DFT results

isolated Co adatom on a pseudomorphic Re monolayer on Ru(0001) by RPBE (remark: the same calculation in r2SCAN+rVV10 missed its lab check on metal adatoms; the added element's arrangement is assumed) => adatom adsorption energy, E$_{ads}$ = E(slab+atom) − E(slab) − E(atom) -3.958 eV
Si/Pt(111) (single adatom) by DFT-PBEsol (remark: not checked against measurements) => adatom adsorption energy, E$_{ads}$ = E(slab+atom) − E(slab) − E(atom) -6.542 eV
Os/Mo(110) (single adatom) by DFT-PBEsol (remark: the same calculation in r2SCAN+rVV10 missed its lab check on metal adatoms) => adatom adsorption energy, E$_{ads}$ = E(slab+atom) − E(slab) − E(atom) -8.272 eV
isolated Co adatom on a pseudomorphic Ni monolayer on Cu(111) by DFT-PBEsol (remark: the same calculation in r2SCAN+rVV10 missed its lab check on metal adatoms; the added element's arrangement is assumed) => adatom adsorption energy, E$_{ads}$ = E(slab+atom) − E(slab) − E(atom) -4.537 eV
single Ag adatom on bare rutile TiO2(110) by DFT-PBEsol (remark: the same calculation in r2SCAN+rVV10 missed its lab check on metal adatoms; depends on the slab's thickness) => adatom adsorption energy, E$_{ads}$ = E(slab+atom) − E(slab) − E(atom) -0.937 eV
isolated Cl adatom on the clean p(2×2) buckled-dimer Si(100) surface by r2SCAN+rVV10 (remark: not checked against measurements) => adatom adsorption energy, E$_{ads}$ = E(slab+atom) − E(slab) − E(atom) -4.054 eV
single N atom adsorbed on the pristine β-Si$_{3}$N$_{4}$(0001) surface by rev-vdW-DF2 (remark: not checked against measurements; the surface is metastable, as it has a lower form) => adatom adsorption energy, E$_{ads}$ = E(slab+atom) − E(slab) − E(atom) -4.079 eV
single Bi adatom on one-layer WSe$_{2}$ by r2SCAN+rVV10 (remark: this method missed its lab check on metal adatoms) => adatom adsorption energy, E$_{ads}$ = E(slab+atom) − E(slab) − E(atom) -0.290 eV